Relaxed structures from a DFT study of one Br atom on free-standing monolayer h-BN with a Stone-Wales defect; the relaxed defect's two sides differ

They can include metastable forms, forms that only their symmetry keeps from distorting, and reference structures, such as a clean host or a free molecule. Many lattices were held, and may come from another functional. Learned potentials proposed many of the starting structures, and made any amorphous part.

A sheet (36 B and 36 N atoms), relaxed in r2SCAN+rVV10:
72
Lattice="14.9898 0 0 -7.4949 12.9816 0 0 0 14" pbc="T T F"
N 6.783 10.248 6.15
B 5.541 11.005 6.265
B 6.827 8.854 6.383
N 4.289 10.349 6.387
B 7.927 11.067 6.42
N 5.673 12.434 6.432
N 5.573 8.18 6.542
N 8.109 8.213 6.572
B 4.322 8.923 6.569
B 3.091 11.134 6.605
B 7.119 12.541 6.614
B 11.979 0.27 6.701
B 9.319 9.002 6.684
N -5.747 10.475 6.666
N 3.169 12.58 6.696
B 8.141 6.787 6.789
N 1.828 10.449 6.773
B 9.406 0.324 6.876
N 6.889 6.081 6.911
N 9.4 6.08 6.915
B 5.62 6.791 6.872
N -4.413 8.294 6.877
N 3.084 8.267 6.863
B 1.837 9.012 6.909
B 0.579 11.182 6.893
B -4.534 11.258 6.938
N 0.615 12.621 6.928
N 12.021 1.715 6.969
N 9.447 1.762 6.988
B 10.734 2.453 7.01
B 9.433 4.635 7.016
B 10.627 6.834 6.96
B -3.193 9.059 6.978
N -3.245 10.521 6.983
N -0.695 10.489 6.98
B -1.964 11.215 7.024
B 6.847 0.36 7.078
B 8.182 2.487 7.087
N 8.175 3.928 7.078
N 10.699 3.907 7.065
B 6.915 4.655 7.112
N -3.107 6.112 7.122
N -1.931 8.333 7.094
N 0.585 8.325 7.11
B -0.677 9.047 7.062
N -1.95 12.657 7.108
N 0.287 0.622 7.161
N 6.904 1.795 7.172
B 13.274 2.445 7.225
B 11.935 4.649 7.169
N 4.385 6.136 7.18
B -1.892 6.884 7.199
B 3.128 6.867 7.174
N -4.559 12.722 7.179
B 4.278 0.404 7.27
B 5.664 2.526 7.342
N -1.79 3.925 7.337
N 5.666 3.97 7.332
B 0.614 6.901 7.336
B 1.759 0.654 7.389
N -0.356 1.891 7.427
B 4.426 4.727 7.431
N -0.639 6.183 7.392
N 4.397 1.838 7.48
B -0.602 4.744 7.534
N 1.887 6.208 7.461
B 3.219 2.634 7.733
N 3.192 4.069 7.734
B 1.929 4.801 7.718
B 0.743 2.719 7.779
N 0.667 4.125 7.833
N 1.974 1.982 7.85

A sheet (36 B, 1 Br and 36 N atoms, net moment 1 μB), relaxed in r2SCAN+rVV10:
73
Lattice="14.9898 0 0 -7.4949 12.9816 0 0 0 14" pbc="T T F"
N 1.945 1.927 5.219
N 3.164 4.024 5.171
N 0.638 4.064 5.159
B 1.901 4.754 5.182
B 3.192 2.592 5.262
B 0.716 2.66 5.282
N 1.864 6.177 5.341
B 4.408 4.702 5.384
N 4.379 1.819 5.531
N 5.65 3.954 5.525
B -0.62 4.707 5.453
N 4.375 6.129 5.511
N -0.653 6.152 5.53
B 0.597 6.877 5.5
B 3.115 6.858 5.52
B 5.647 2.513 5.611
N -0.371 1.842 5.713
N -1.803 3.898 5.702
B 6.901 4.649 5.703
B -1.899 6.863 5.733
N 0.574 8.309 5.685
B 4.274 0.395 5.788
B 1.755 0.635 5.782
N 6.886 1.789 5.807
N 8.156 3.924 5.819
B 11.921 4.631 5.825
N -3.116 6.096 5.829
N 6.88 6.087 5.787
B 5.615 6.801 5.752
N -1.934 8.314 5.826
N 3.08 8.273 5.756
B -0.682 9.031 5.81
B 1.828 9.008 5.809
B 6.835 0.353 5.908
B 13.253 2.424 5.878
B 8.162 2.483 5.877
N 10.679 3.901 5.923
B 9.414 4.63 5.891
N 9.386 6.078 5.928
B 8.127 6.792 5.945
B 10.618 6.823 5.935
N -0.7 10.472 5.92
N -1.955 12.645 5.907
N -4.552 12.714 5.942
N 9.422 1.761 6.019
B 10.709 2.451 6.023
N 5.574 8.211 5.98
N -4.414 8.284 6.02
B 4.321 8.943 5.993
B -3.19 9.043 5.965
N 1.818 10.438 5.995
N -3.238 10.505 6.012
B -1.963 11.202 5.953
B 0.569 11.171 5.98
N 0.6 12.611 6.016
B 9.384 0.321 6.089
N 0.301 0.614 6.106
N 11.993 1.718 6.126
N 8.095 8.225 6.115
B -4.511 11.248 6.106
B 6.815 8.88 6.194
B 9.317 8.993 6.154
N 4.288 10.355 6.234
B 3.075 11.129 6.168
N 3.142 12.573 6.236
N -5.732 10.465 6.293
B 11.944 0.267 6.351
N 6.758 10.271 6.481
B 5.515 11.019 6.483
B 7.953 11.017 6.551
N 5.62 12.436 6.648
B 7.077 12.634 6.847
Br 7.772 12.404 8.841

A sheet (36 B, 1 Br and 36 N atoms, net moment 1 μB), relaxed in r2SCAN+rVV10:
73
Lattice="14.9898 0 0 -7.4949 12.9816 0 0 0 14" pbc="T T F"
N 6.765 10.25 5.437
N 4.268 10.35 5.644
B 5.524 10.985 5.571
B 6.811 8.857 5.678
B 7.915 11.071 5.679
N 5.557 8.188 5.844
N 5.662 12.428 5.757
N 8.095 8.221 5.852
B 4.305 8.928 5.861
B 9.306 9.011 5.943
N -5.758 10.484 5.906
B 3.075 11.142 5.869
B 7.122 12.548 5.853
N 3.15 12.591 5.936
B 11.948 0.284 5.98
N 1.814 10.459 6.045
B 9.39 0.336 6.119
B 8.127 6.797 6.073
N -4.424 8.305 6.13
N 12.008 1.731 6.186
N 9.433 1.774 6.232
B 10.717 2.468 6.243
N 6.876 6.093 6.213
N 9.388 6.091 6.182
B 5.607 6.802 6.185
B 10.614 6.846 6.217
N 3.07 8.276 6.169
B 1.824 9.024 6.202
B -3.206 9.071 6.229
N -3.258 10.535 6.221
N -0.709 10.501 6.24
B 0.565 11.193 6.154
B -4.545 11.271 6.162
N 0.6 12.633 6.174
B 6.834 0.373 6.324
N 0.293 0.677 6.278
B 8.169 2.499 6.346
N 8.162 3.939 6.348
N 10.687 3.919 6.304
B 9.419 4.647 6.276
B -0.69 9.059 6.335
B -1.977 11.228 6.268
N -1.962 12.67 6.346
N 6.892 1.807 6.43
B 13.261 2.462 6.433
B 6.904 4.667 6.404
B 11.922 4.661 6.41
N -3.119 6.124 6.373
N -1.944 8.345 6.357
N 0.571 8.337 6.403
N -4.569 12.742 6.379
B 4.269 0.42 6.501
N 4.374 6.149 6.502
B -1.905 6.896 6.462
B 3.115 6.881 6.491
B 1.76 0.682 6.572
N -0.355 1.912 6.592
B 5.653 2.538 6.614
N -1.801 3.936 6.569
N 5.655 3.982 6.629
B 0.6 6.914 6.631
N 4.385 1.85 6.738
B 4.416 4.739 6.742
N -0.653 6.193 6.666
B -0.616 4.755 6.791
N 1.873 6.22 6.773
B 3.21 2.644 7.004
B 0.735 2.731 7.01
N 3.18 4.079 7.036
B 1.916 4.812 7.016
N 1.961 1.99 7.087
N 0.651 4.131 7.101
Br 5.53 11.98 8.563

A sheet (36 B, 1 Br and 36 N atoms, net moment 1 μB), relaxed in r2SCAN+rVV10:
73
Lattice="14.9898 0 0 -7.4949 12.9816 0 0 0 14" pbc="T T F"
N 6.794 10.251 5.311
B 5.552 10.995 5.422
B 6.837 8.854 5.537
N 4.3 10.348 5.544
B 7.938 11.071 5.596
N 5.677 12.435 5.588
N 5.582 8.178 5.684
N 8.117 8.215 5.723
B 4.333 8.919 5.712
B 9.327 9.009 5.832
N -5.735 10.479 5.814
B 3.1 11.13 5.759
B 7.1 12.54 5.786
B 11.976 0.266 5.858
B 8.146 6.788 5.932
N 1.838 10.446 5.916
N 3.176 12.578 5.852
B 9.409 0.321 6.029
N 6.895 6.077 6.044
B 5.627 6.785 6.001
N -4.405 8.293 6.014
N 3.093 8.262 5.989
B 1.847 9.007 6.039
B 0.587 11.177 6.036
N 12.027 1.715 6.115
N 9.451 1.76 6.136
N 9.405 6.079 6.054
B 10.631 6.836 6.094
B -3.184 9.057 6.111
N -3.231 10.516 6.122
N -0.683 10.484 6.116
B -4.519 11.261 6.106
N 0.624 12.617 6.077
B 6.851 0.355 6.222
B 8.181 2.484 6.231
B 10.729 2.455 6.154
N 8.179 3.925 6.217
N 10.703 3.906 6.2
B 9.433 4.636 6.154
B 6.917 4.652 6.244
N -3.101 6.11 6.245
N -1.92 8.326 6.216
N 0.595 8.318 6.23
B -0.668 9.043 6.188
B -1.955 11.212 6.164
N -1.94 12.652 6.249
N 0.252 0.678 6.315
N 6.908 1.791 6.316
B 11.935 4.652 6.293
N 4.389 6.126 6.291
B -1.884 6.88 6.314
B 3.136 6.86 6.286
B 4.281 0.395 6.43
B 13.26 2.459 6.351
B 0.624 6.895 6.444
N -4.537 12.714 6.363
N -0.335 1.891 6.543
B 5.662 2.519 6.489
N -1.785 3.921 6.454
N 5.669 3.964 6.46
B 4.428 4.715 6.545
N -0.628 6.172 6.496
B -0.589 4.739 6.642
N 1.895 6.2 6.566
N 4.401 1.831 6.653
B 1.757 0.559 6.842
N 3.194 4.057 6.849
B 1.944 4.797 6.831
B 3.219 2.616 6.921
N 0.679 4.118 6.949
B 0.786 2.72 6.964
N 1.98 1.97 7.132
Br -6.522 12.436 8.689

A sheet (36 B, 1 Br and 36 N atoms, net moment 1 μB), relaxed in r2SCAN+rVV10:
73
Lattice="14.9898 0 0 -7.4949 12.9816 0 0 0 14" pbc="T T F"
Br -0.164 2.633 5.431
N 6.772 10.255 6.858
B 5.529 11.006 6.977
B 6.815 8.854 7.056
N 4.275 10.353 7.066
N 5.558 8.178 7.179
B 4.306 8.921 7.214
B 7.908 11.066 7.178
N 5.66 12.433 7.191
N 8.095 8.213 7.259
B 3.075 11.133 7.299
B 11.96 0.269 7.439
B 9.302 9 7.403
N -5.766 10.474 7.417
B 7.091 12.532 7.403
N 3.153 12.578 7.418
B 5.604 6.786 7.501
B 8.126 6.784 7.46
N 3.066 8.263 7.494
N 1.811 10.447 7.454
B 9.39 0.321 7.599
N 6.873 6.076 7.554
N 9.384 6.078 7.607
N -4.431 8.292 7.597
B 1.819 9.008 7.564
B 0.562 11.179 7.596
N 0.6 12.617 7.648
N 12.002 1.712 7.713
N 9.43 1.759 7.713
B 10.713 2.454 7.737
B 9.416 4.633 7.711
B 10.61 6.831 7.67
B -3.211 9.056 7.701
N -3.263 10.52 7.721
N -0.712 10.487 7.687
B -4.553 11.252 7.693
B 6.832 0.357 7.799
B 8.166 2.485 7.792
N 8.159 3.925 7.762
N 10.681 3.905 7.78
B 6.9 4.653 7.77
N -3.126 6.11 7.84
N 4.368 6.131 7.8
B 3.11 6.862 7.799
N -1.948 8.33 7.8
N 0.568 8.321 7.773
B -0.694 9.044 7.753
B -1.981 11.212 7.752
N -1.966 12.654 7.841
N 6.89 1.792 7.88
B 13.241 2.458 7.916
B 11.916 4.648 7.892
B -1.909 6.88 7.902
N -4.579 12.719 7.945
B 4.267 0.404 8.006
N 0.252 0.613 7.99
B 5.652 2.527 8.032
N 5.65 3.969 7.989
B 0.598 6.897 7.997
N -0.354 1.873 8.14
N -1.811 3.923 8.078
B 4.412 4.727 8.072
N -0.654 6.178 8.082
N 1.873 6.205 8.104
B 1.754 0.651 8.16
N 4.387 1.839 8.19
B -0.618 4.743 8.234
B 3.216 2.643 8.424
N 3.181 4.075 8.393
B 1.92 4.806 8.38
B 0.76 2.738 8.47
N 0.658 4.129 8.535
N 1.972 1.991 8.569

A sheet (36 B, 1 Br and 36 N atoms, net moment 1 μB), relaxed in r2SCAN+rVV10:
73
Lattice="14.9898 0 0 -7.4949 12.9816 0 0 0 14" pbc="T T F"
Br -6.724 12.108 5.227
N 6.787 10.268 7.12
B 8.023 11.035 7.067
B 5.54 11.003 7.233
N 5.645 12.443 7.319
N 4.299 10.353 7.442
B 6.842 8.893 7.491
B 7.056 12.604 7.452
B 11.958 0.28 7.63
N -5.707 10.474 7.59
B 3.095 11.135 7.623
N 5.596 8.22 7.712
N 8.118 8.236 7.656
B 4.337 8.94 7.691
B 9.338 9.012 7.715
N 3.162 12.584 7.657
B 9.403 0.331 7.837
N 1.839 10.449 7.814
N 12.017 1.716 7.914
N 9.447 1.768 7.943
B 8.149 6.807 7.868
N -4.398 8.298 7.916
B 0.589 11.182 7.9
B -4.503 11.25 7.871
N 0.62 12.622 7.9
B 6.853 0.363 8.033
B 10.732 2.459 7.972
B 9.438 4.643 8.029
N 6.901 6.1 8.003
N 9.408 6.091 7.96
B 5.639 6.817 7.997
B 10.638 6.838 7.994
N 3.1 8.279 7.976
B 1.849 9.015 7.979
B -3.173 9.055 7.988
N -3.221 10.515 7.966
N -0.679 10.485 7.992
B -1.946 11.213 8.006
N 0.295 0.568 8.116
N 6.909 1.8 8.125
B 8.184 2.494 8.055
N 8.18 3.936 8.079
N 10.702 3.91 8.052
B 6.924 4.666 8.143
N -3.096 6.109 8.13
N -1.914 8.327 8.109
B -0.663 9.044 8.086
N -4.54 12.713 8.105
N -1.937 12.656 8.06
B 4.291 0.402 8.203
B 13.276 2.432 8.182
B 11.942 4.645 8.156
B -1.879 6.878 8.207
N 0.598 8.323 8.157
B 1.773 0.627 8.311
B 5.669 2.529 8.3
N -1.783 3.912 8.304
N 5.673 3.973 8.33
N 4.4 6.148 8.263
B 3.14 6.873 8.254
N 4.404 1.835 8.412
N -0.361 1.859 8.393
B 4.435 4.726 8.445
N -0.627 6.171 8.39
B 0.623 6.894 8.361
B -0.594 4.729 8.502
N 1.895 6.199 8.488
B 3.223 2.62 8.662
B 0.747 2.69 8.711
N 3.196 4.055 8.695
B 1.933 4.783 8.691
N 1.978 1.96 8.759
N 0.673 4.097 8.773

A sheet (36 B, 1 Br and 36 N atoms, net moment 1 μB), relaxed in r2SCAN+rVV10:
73
Lattice="14.9898 0 0 -7.4949 12.9816 0 0 0 14" pbc="T T F"
N -0.605 1.774 5.629
B 13.141 2.509 5.676
N 11.875 1.766 5.762
B 10.632 2.491 5.782
N -1.855 3.949 5.812
N 10.625 3.94 5.765
B 11.888 4.655 5.826
N 9.376 1.773 5.868
B 8.129 2.494 5.925
N 8.121 3.939 5.927
B 9.378 4.656 5.875
N -3.11 6.1 5.934
B 6.897 0.329 6.038
B 9.388 0.333 5.964
N 6.878 1.77 6.012
N 9.374 6.104 5.968
B -1.852 6.807 6.031
B 10.635 6.81 5.989
N 0.646 12.588 6.01
B 11.874 0.352 6.101
B 5.629 2.491 6.124
N 5.621 3.932 6.131
B -0.608 4.633 6.131
B 6.873 4.655 6.054
N -0.609 6.091 6.115
N 6.876 6.102 6.128
B 8.128 6.817 6.112
N -4.351 8.255 6.107
N -1.851 8.257 6.081
B -3.094 8.968 6.14
B -0.598 8.975 6.131
N -0.597 10.421 6.114
B 0.655 11.147 6.098
N -1.842 12.581 6.139
N 3.14 12.596 6.072
B 4.364 4.646 6.247
B 0.636 6.809 6.221
B 5.627 6.82 6.243
N 0.647 8.26 6.195
B 1.895 8.986 6.239
N 1.904 10.431 6.184
B -1.838 11.139 6.164
B 3.152 11.164 6.229
B 4.432 0.325 6.305
N 4.384 1.76 6.263
N 3.117 3.919 6.347
N 1.879 6.086 6.31
N 4.38 6.095 6.271
B 3.126 6.815 6.302
N 3.146 8.272 6.307
N 5.638 8.272 6.342
N 8.133 8.265 6.275
B 9.401 8.948 6.287
N -3.093 10.414 6.253
B 3.123 2.483 6.384
B 1.836 4.625 6.393
B 4.392 9.01 6.363
B 6.881 8.979 6.424
N 4.413 10.465 6.404
N 0.594 3.914 6.459
B -4.309 11.115 6.506
N 1.887 1.737 6.628
B 0.466 2.399 6.628
N -5.565 10.379 6.582
B 5.641 11.236 6.598
N -4.284 12.56 6.606
N 5.61 12.677 6.558
B 14.045 0.835 6.724
N 6.894 10.43 6.721
B 2.142 0.429 6.937
B 8.186 10.897 7.004
N -0.436 1.704 7.722
Br -6.588 12.381 8.371

A sheet (36 B, 1 Br and 36 N atoms, net moment 1 μB), relaxed in r2SCAN+rVV10:
73
Lattice="14.9898 0 0 -7.4949 12.9816 0 0 0 14" pbc="T T F"
B 6.913 0.341 5.522
B 9.407 0.339 5.535
N 6.899 1.783 5.522
N 9.402 1.781 5.492
B 8.157 2.502 5.493
N 8.15 3.947 5.506
N 10.652 3.946 5.496
B 9.405 4.664 5.5
B 11.904 4.663 5.539
N -3.087 6.11 5.511
N 9.399 6.113 5.538
B 10.655 6.821 5.537
N 0.659 12.598 5.502
B 5.656 2.506 5.634
B 10.662 2.497 5.556
N 5.652 3.946 5.644
B 6.904 4.667 5.59
N -0.586 6.104 5.634
B -1.834 6.822 5.559
N -4.335 8.269 5.605
N -1.837 8.271 5.557
N 0.663 8.27 5.623
B -3.082 8.985 5.613
B -0.584 8.99 5.577
N -0.588 10.435 5.553
N 1.915 10.435 5.636
B -1.83 11.156 5.605
B 0.668 11.157 5.555
N -1.836 12.599 5.588
N 11.895 1.785 5.731
N -1.841 3.954 5.657
B -0.591 4.658 5.738
B 4.404 4.666 5.73
N 1.907 6.102 5.738
N 4.406 6.109 5.731
N 6.903 6.112 5.654
B 0.659 6.826 5.668
B 3.155 6.831 5.74
B 5.655 6.832 5.739
B 8.152 6.827 5.651
N 3.163 8.277 5.744
B 1.912 8.995 5.671
N -3.088 10.435 5.697
B 3.164 11.163 5.742
N 3.149 12.597 5.659
B 4.44 0.345 5.768
N 4.403 1.782 5.781
N 3.154 3.941 5.839
B 1.894 4.657 5.835
N 8.152 8.273 5.801
B 4.407 9.01 5.844
B 9.415 8.96 5.785
B 11.873 0.337 5.899
B 13.139 2.529 5.897
N 0.652 3.928 5.911
N 5.658 8.277 5.852
N 4.418 10.451 5.919
B -4.305 11.139 5.95
B 3.163 2.513 5.954
B 6.899 8.983 5.97
N -5.557 10.398 6.049
N -4.29 12.593 6.039
B 0.596 2.5 6.23
B 5.626 11.214 6.239
N 1.925 1.791 6.304
N -0.657 1.852 6.34
N 6.905 10.417 6.317
N 5.562 12.624 6.344
B 2.156 0.427 6.51
B 8.202 10.901 6.519
B 13.732 0.727 7.181
Br -6.477 12.398 7.879
N 13.48 0.875 8.508

A sheet (36 B, 1 Br and 36 N atoms, net moment 1 μB), relaxed in r2SCAN+rVV10:
73
Lattice="14.9898 0 0 -7.4949 12.9816 0 0 0 14" pbc="T T F"
B 1.869 0.358 5.616
B 4.367 0.359 5.606
B 6.865 0.359 5.61
B 9.363 0.359 5.617
B 11.861 0.358 5.628
N 1.87 1.802 5.611
N 4.367 1.801 5.602
N 6.865 1.801 5.607
N 9.362 1.801 5.614
N 11.859 1.802 5.625
B 0.636 2.532 5.65
B 3.121 2.523 5.606
B 5.616 2.522 5.603
B 8.113 2.522 5.609
B 10.609 2.523 5.619
N -1.881 3.966 5.622
N 0.621 3.966 5.615
N 3.118 3.965 5.605
N 5.616 3.964 5.599
N 8.113 3.964 5.605
N 10.611 3.965 5.616
B -0.63 4.686 5.623
B 1.871 4.688 5.608
B 4.367 4.686 5.601
B 6.865 4.686 5.601
B 9.362 4.686 5.609
B 11.859 4.688 5.617
N -3.129 6.128 5.61
N -0.63 6.126 5.617
N 1.869 6.128 5.604
N 4.367 6.128 5.599
N 6.865 6.128 5.599
N 9.363 6.128 5.605
B -1.88 6.849 5.613
B 0.619 6.849 5.611
B 3.118 6.849 5.603
B 5.616 6.849 5.6
B 8.114 6.849 5.602
B 10.611 6.85 5.607
N -4.378 8.292 5.605
N -1.879 8.291 5.61
N 0.619 8.291 5.61
N 3.117 8.292 5.605
N 5.616 8.291 5.602
N 8.114 8.291 5.602
B -3.129 9.013 5.608
B -0.63 9.012 5.611
B 1.868 9.013 5.609
B 4.366 9.012 5.606
B 6.865 9.012 5.605
B 9.363 9.012 5.604
N -5.627 10.454 5.604
N -3.129 10.455 5.609
N -0.63 10.455 5.611
N 1.869 10.455 5.612
N 4.366 10.455 5.61
N 6.865 10.454 5.611
B -4.378 11.176 5.607
B -1.88 11.176 5.61
B 0.619 11.176 5.613
B 3.118 11.176 5.615
B 5.615 11.173 5.615
B 8.115 11.173 5.61
N -6.876 12.617 5.616
N -4.379 12.619 5.607
N -1.88 12.619 5.608
N 0.619 12.619 5.614
N 3.119 12.62 5.621
N 5.615 12.617 5.622
B 14.36 0.339 5.654
N -0.63 1.802 5.688
B 13.094 2.532 5.657
Br -0.605 1.815 8.401
